Calculated properties

LaSnBi intermetallic [Cmcm], (111)-oriented surface; r2SCAN+rVV10; vacuum work function: 3.8 eV
iron titanium oxide (Fe6Ti4O15) [P-1]; r2SCAN+U; mass density: 4.83 g/cc; formation energy ΔEcp relative to the most competing phases: 5 meV per atom
Al4(P2S6)3 [C2]; r2SCAN+rVV10; mass density: 2.53 g/cc; formation energy ΔEcp relative to the most competing phases: -15 meV per atom; E_coh: 3.89 eV atom⁻¹
SrThIr4 [F-43m]; r²SCAN; net magnetization: 0.0 μ_B/atom
magnesium gallium vanadium oxide (MgGaVO4) [Imma]; r2SCAN+U; formation energy: -2.6 eV atom⁻¹
post-perovskite CaPtO3(010) slab; r²SCAN; E_surf: 1.7 J m⁻²
BaSr2(PO4)2 [R-3m]; HSE; cell volume per atom: 13 Å³/atom
BiCuOSe [P4/nmm]; AFQMC on cohesion (against r2SCAN); AFQMC correction to the cohesive energy: -0.03 eV atom⁻¹